DFT results

We ran HSE06 on r2SCAN geometries on an O atom (bonded to 3 Ga; 2.70 Å from the defect) at interstitial H (charge -1; as H on metal; nearest metals Ga at 1.5 Å, Zn at 2.0 Å, Ga at 3.0 Å, Ga at 3.3 Å and Ga at 3.3 Å) in amorphous Ga-Zn-O with Ga:Zn = 5:1 (remark: such values missed their lab check; a learned potential made the glass; usually not the lowest form at this charge; includes a lasting rearrangement of the glass) and found that its ¹⁷O QCC (C_Q) is 6.67 MHz.
We ran HSE06 on r2SCAN geometries on an O atom (bonded to 3 Ga; 2.63 Å from the defect) at interstitial H (charge -1; as H on metal; nearest metals Zn at 1.6 Å, Ga at 1.8 Å, Ga at 2.4 Å, Ga at 2.8 Å and Ga at 2.9 Å) in amorphous In-Ga-Zn-O (In:Ga:Zn = 1:4:1) (remark: such values missed their lab check; a learned potential made the glass; usually not the lowest form at this charge; includes a lasting rearrangement of the glass) and found that its ¹⁷O QCC (C_Q) is 6.55 MHz.
When an O atom (bonded to 2 Ga and 2 Zn at 1.90 to 2.05 Å) in amorphous In-Ga-Zn-O (In:Ga:Zn = 2:1:2) (pristine, quenched model 6) is calculated with r2SCAN with semicore states (remark: such values missed their lab check; a learned potential made the glass), the ¹⁷O QCC (C_Q) is -2.37 MHz.
We ran LAK on r2SCAN geometries on an O atom (bonded to 2 In and 1 Zn; 3.87 Å from the defect) at interstitial H (charge -1; as H on metal; nearest metals Zn at 1.8 Å, In at 1.9 Å, Ga at 2.6 Å, Ga at 3.0 Å and In at 3.0 Å) in amorphous In-Ga-Zn oxide (In:Ga:Zn = 3:2:1) (remark: such values missed their lab check; a learned potential made the glass; usually not the lowest form at this charge; the sign means little, as η is near 1) and found that its ¹⁷O QCC (C_Q) is 3.61 MHz.
When an O atom (bonded to 2 In and 2 Zn at 2.00 to 2.32 Å) in amorphous In-Ga-Zn-O (In:Ga:Zn = 1:3:6) (pristine, quenched model 6) is calculated with LAK on r2SCAN geometries (remark: such values missed their lab check; a learned potential made the glass), the ¹⁷O QCC (C_Q) is -2.68 MHz.
When an O atom (bonded to 3 Ga; 2.86 Å from the defect) at an O vacancy (charge +2; the missing O was bonded to 3 Ga; nearest metals Ga at 1.9 Å, Ga at 2.1 Å, Ga at 2.4 Å, Ga at 3.1 Å and In at 3.3 Å) in amorphous In-Ga-O with In:Ga = 1:2 is calculated with HSE06 on r2SCAN geometries (remark: such values missed their lab check; a learned potential made the glass), the ¹⁷O QCC (C_Q) is 6.04 MHz.
When an O atom (bonded to 4 Zn; 3.58 Å from the defect) at interstitial H (charge -1; as a hydroxyl; nearest metals Zn at 2.4 Å, Zn at 2.5 Å, Zn at 2.5 Å, Zn at 2.6 Å and Ga at 2.8 Å) in amorphous Ga-Zn oxide (Ga:Zn = 1:5) is calculated with r²SCAN (remark: such values missed their lab check; a learned potential made the glass; metals trap two of the electrons, and in HSE06 such forms are almost never as stable as charge +1; includes a lasting rearrangement of the glass), the ¹⁷O QCC (C_Q) is -2.29 MHz and the asymmetry ηQ of the quadrupole coupling tensor is 0.41.
When an O atom (bonded to 2 In and 2 Zn; 3.52 Å from the defect) at interstitial H (charge +1; as a hydroxyl; nearest metals Zn at 2.4 Å, In at 2.6 Å, Zn at 2.8 Å, In at 2.9 Å and In at 2.9 Å) in amorphous In-Zn-O with In:Zn = 2:1 is calculated with r²SCAN (remark: such values missed their lab check; a learned potential made the glass), the ¹⁷O QCC (C_Q) is 1.42 MHz and the asymmetry ηQ of the quadrupole coupling tensor is 0.11.
We ran LAK on r2SCAN geometries on an O atom (bonded to 2 In, 1 Ga and 1 Zn; to 2 In and 1 Ga without the defect; 3.72 Å from the defect) at interstitial H (charge -1; as a hydroxyl; nearest metals Zn at 2.5 Å, Ga at 2.7 Å, Zn at 2.7 Å, In at 2.9 Å and In at 2.9 Å) in amorphous In-Ga-Zn oxide (In:Ga:Zn = 2:1:3) (remark: such values missed their lab check; a learned potential made the glass; it may ionize in a larger cell; metals trap two of the electrons, and in HSE06 such forms are almost never as stable as charge +1; includes a lasting rearrangement of the glass) and found that its ¹⁷O QCC (C_Q) is 3.41 MHz.
When an O atom (bonded to 1 In and 2 Ga; 3.73 Å from the defect) at interstitial H (charge -1; as a hydroxyl; nearest metals Ga at 2.3 Å, Ga at 2.7 Å, Ga at 2.7 Å, Ga at 2.7 Å and In at 2.8 Å) in amorphous In-Ga oxide (In:Ga = 1:5) is calculated with LAK on r2SCAN geometries (remark: such values missed their lab check; a learned potential made the glass; metals trap two of the electrons, and in HSE06 such forms are almost never as stable as charge +1; includes a lasting rearrangement of the glass; the sign means little, as η is near 1), the ¹⁷O QCC (C_Q) is -4.19 MHz.
We ran LAK on r2SCAN geometries on an O atom (bonded to 1 In and 2 Ga at 1.87 to 2.37 Å) in amorphous In-Ga-O with In:Ga = 2:1 (pristine, quenched model 5) (remark: such values missed their lab check; a learned potential made the glass) and found that its ¹⁷O QCC (C_Q) is 5.59 MHz.
When an O atom (bonded to 3 Ga; to 3 Ga and 1 Zn without the defect; 3.62 Å from the defect) at an O vacancy holding one H (charge -1; as H on metal; the missing O was bonded to 2 Ga and 1 Zn; nearest metals Ga at 1.4 Å, Ga at 2.1 Å, Zn at 2.6 Å, Ga at 2.9 Å and Ga at 3.1 Å) in amorphous In-Ga-Zn-O (In:Ga:Zn = 1:2:1) is calculated with LAK on r2SCAN geometries (remark: such values missed their lab check; a learned potential made the glass; it may ionize in a larger cell; metals trap two of the electrons, and in HSE06 such forms are almost never as stable as charge +1), the ¹⁷O QCC (C_Q) is 3.68 MHz.
When an O atom (bonded to 3 Ga; 2.63 Å from the defect) at an O vacancy (charge +2; the missing O was bonded to 3 Ga; nearest metals Ga at 2.3 Å, Ga at 2.3 Å, Ga at 2.5 Å, Ga at 3.1 Å and Ga at 3.1 Å) in amorphous Ga2O3 is calculated with HSE06 on r2SCAN geometries (remark: such values missed their lab check; a learned potential made the glass), the ¹⁷O QCC (C_Q) is 5.85 MHz.
When an O atom (bonded to 4 In at 2.07 to 2.36 Å) in amorphous In-Zn-O with In:Zn = 5:1 (pristine, quenched model 4) is calculated with r2SCAN with semicore states (remark: such values missed their lab check; a learned potential made the glass), the ¹⁷O QCC (C_Q) is 1.93 MHz.
When an O atom (bonded to 2 In and 2 Zn; 3.09 Å from the defect) at an O vacancy holding one H (charge +1; as H on metal; the missing O was bonded to 1 In, 1 Ga and 1 Zn; nearest metals Ga at 1.7 Å, Zn at 1.8 Å, In at 2.3 Å, Zn at 3.4 Å and In at 3.5 Å) in amorphous In-Ga-Zn-O (In:Ga:Zn = 5:1:3) is calculated with HSE06 on r2SCAN geometries (remark: such values missed their lab check; a learned potential made the glass), the ¹⁷O QCC (C_Q) is 1.36 MHz.
We ran LAK on r2SCAN geometries on an O atom (bonded to 1 Ga and 2 Zn; 3.57 Å from the defect) at interstitial H (charge -1; as a hydroxyl; nearest metals Ga at 2.5 Å, Ga at 2.7 Å, Ga at 3.1 Å, Ga at 3.3 Å and Ga at 3.3 Å) in amorphous Ga-Zn-O with Ga:Zn = 2:1 (remark: such values missed their lab check; a learned potential made the glass; metals trap two of the electrons; includes a lasting rearrangement of the glass) and found that its ¹⁷O QCC (C_Q) is 4.94 MHz.
We ran r²SCAN on an O atom (bonded to 1 In and 3 Zn; 2.73 Å from the defect) (the lower in coupling of 2 such) at interstitial H (charge -1; as H on metal; nearest metals Zn at 1.6 Å, Zn at 1.9 Å, Zn at 2.1 Å, Zn at 3.0 Å and Zn at 3.1 Å) in amorphous In-Zn-O with In:Zn = 1:5 (remark: such values missed their lab check; a learned potential made the glass; usually not the lowest form at this charge) and found that its ¹⁷O QCC (C_Q) is 2.08 MHz and its asymmetry ηQ of the quadrupole coupling tensor is 0.72.
We ran r²SCAN on an O atom (bonded to 2 Ga and 1 Zn; 3.10 Å from the defect) (the higher in coupling of 2 such) at an O vacancy (charge 0; the missing O was bonded to 1 Ga and 3 Zn; nearest metals Zn at 1.4 Å, Zn at 1.8 Å, Zn at 2.1 Å, Ga at 2.2 Å and Ga at 3.5 Å) in amorphous Ga-Zn-O with Ga:Zn = 1:1 (remark: such values missed their lab check; a learned potential made the glass) and found that its ¹⁷O QCC (C_Q) is 5.39 MHz and its asymmetry ηQ of the quadrupole coupling tensor is 0.15.
When an O atom (bonded to 1 In and 2 Zn at 1.89 to 2.09 Å) in amorphous In-Ga-Zn-O (In:Ga:Zn = 1:1:4) (pristine, quenched model 5) is calculated with LAK on r2SCAN geometries (remark: such values missed their lab check; a learned potential made the glass), the ¹⁷O QCC (C_Q) is 2.07 MHz.
When an O atom (bonded to 3 In and 1 Ga; 3.44 Å from the defect) at an O vacancy (charge +2; the missing O was bonded to 3 In and 1 Ga; nearest metals In at 1.9 Å, In at 2.2 Å, Ga at 2.4 Å, In at 2.6 Å and In at 3.3 Å) in amorphous In-Ga-O with In:Ga = 3:1 is calculated with HSE06 on r2SCAN geometries (remark: such values missed their lab check; a learned potential made the glass), the ¹⁷O QCC (C_Q) is 2.69 MHz.
We ran HSE06 on r2SCAN geometries on an O atom (bonded to 3 Zn; 3.44 Å from the defect) at interstitial H (charge -1; as a hydroxyl; nearest metals Zn at 2.4 Å, Ga at 2.6 Å, Zn at 2.6 Å, Ga at 2.6 Å and Zn at 3.0 Å) in amorphous Ga-Zn-O with Ga:Zn = 1:2 (remark: such values missed their lab check; a learned potential made the glass; metals trap two of the electrons, and in HSE06 such forms are almost never as stable as charge +1) and found that its ¹⁷O QCC (C_Q) is 5.01 MHz.
When an O atom (bonded to 1 In, 1 Ga and 2 Zn; 2.67 Å from the defect) at interstitial H (charge -1; as H on metal; nearest metals Zn at 1.6 Å, Zn at 1.9 Å, Ga at 2.5 Å, Zn at 2.6 Å and Ga at 3.0 Å) in amorphous In-Ga-Zn-O (In:Ga:Zn = 1:1:2) is calculated with HSE06 on r2SCAN geometries (remark: such values missed their lab check; a learned potential made the glass; usually not the lowest form at this charge; the sign means little, as η is near 1), the ¹⁷O QCC (C_Q) is -3.44 MHz.
We ran r2SCAN with semicore states on an O atom (bonded to 1 In, 1 Ga and 1 Zn at 1.91 to 2.16 Å) in amorphous In-Ga-Zn-O (In:Ga:Zn = 2:1:1) (pristine, quenched model 8) (remark: such values missed their lab check; a learned potential made the glass) and found that its ¹⁷O QCC (C_Q) is 5.00 MHz.
When an O atom (bonded to 3 In and 1 Zn at 2.07 to 2.21 Å) in amorphous In-Ga-Zn-O (In:Ga:Zn = 3:1:1) (pristine, quenched model 7) is calculated with r2SCAN with semicore states (remark: such values missed their lab check; a learned potential made the glass), the ¹⁷O QCC (C_Q) is -3.19 MHz.
When an O atom (bonded to 3 In and 1 Zn at 1.94 to 2.43 Å) in amorphous In-Ga-Zn-O (In:Ga:Zn = 4:1:1) (pristine, quenched model 6) is calculated with LAK on r2SCAN geometries (remark: such values missed their lab check; a learned potential made the glass), the ¹⁷O QCC (C_Q) is 4.85 MHz.
When an O atom (bonded to 2 In and 1 Ga; 2.73 Å from the defect) at an O vacancy (charge 0; the missing O was bonded to 2 Ga and 1 Zn; nearest metals Ga at 1.5 Å, Ga at 1.5 Å, Zn at 2.0 Å, Ga at 2.9 Å and Zn at 3.5 Å) in amorphous In-Ga-Zn-O (In:Ga:Zn = 1:3:2) is calculated with HSE06 on r2SCAN geometries (remark: such values missed their lab check; a learned potential made the glass), the ¹⁷O QCC (C_Q) is 4.46 MHz.
We ran LAK on r2SCAN geometries on an O atom (bonded to 1 In and 2 Ga; to 2 In and 2 Ga without the defect; 3.48 Å from the defect) at interstitial H (charge -1; as a hydroxyl; nearest metals Zn at 2.3 Å, Zn at 2.4 Å, Ga at 2.5 Å, Ga at 2.6 Å and Zn at 2.7 Å) in amorphous In-Ga-Zn oxide (In:Ga:Zn = 2:3:1) (remark: such values missed their lab check; a learned potential made the glass; metals trap two of the electrons, and in HSE06 such forms are almost never as stable as charge +1) and found that its ¹⁷O QCC (C_Q) is 4.25 MHz.
We ran LAK on r2SCAN geometries on an O atom (bonded to 1 In, 1 Ga and 1 Zn; 3.77 Å from the defect) at an O vacancy holding one H (charge -1; as H on metal; the missing O was bonded to 2 In and 2 Zn; nearest metals Zn at 2.0 Å, In at 2.0 Å, Zn at 2.2 Å, In at 2.4 Å and Zn at 3.1 Å) in amorphous In-Ga-Zn-O (In:Ga:Zn = 5:1:6) (remark: such values missed their lab check; a learned potential made the glass; it may ionize in a larger cell; metals trap two of the electrons, and in HSE06 such forms are almost never as stable as charge +1) and found that its ¹⁷O QCC (C_Q) is 4.59 MHz.
We ran r²SCAN on an O atom (bonded to 2 In and 1 Ga; 3.44 Å from the defect) at an O vacancy (charge +2; the missing O was bonded to 2 Ga and 2 Zn; nearest metals Ga at 1.7 Å, Zn at 2.1 Å, Ga at 2.5 Å, Zn at 2.7 Å and Ga at 3.1 Å) in a-InGaZnO4 at a low density of 4.75 g/cm³ (remark: such values missed their lab check; a learned potential made the glass; includes a lasting rearrangement of the glass) and found that its ¹⁷O QCC (C_Q) is -5.29 MHz and its asymmetry ηQ of the quadrupole coupling tensor is 0.61.
When an O atom (neighbours In at 2.10 Å (which has 5 O), In at 2.18 Å (5 O), In at 2.19 Å (3 O), In at 2.29 Å (5 O); 2.51 Å from the defect) at an O vacancy holding two H (charge 0; as two H on metals; the missing O was bonded to 4 In; nearest metals In at 2.1 Å, In at 2.2 Å, In at 2.4 Å, In at 2.9 Å and In at 3.9 Å) in amorphous In2O3 is calculated with r²SCAN (remark: such values missed their lab check; a learned potential made the glass), the ¹⁷O QCC (C_Q) is 1.61 MHz and the asymmetry ηQ of the quadrupole coupling tensor is 0.66.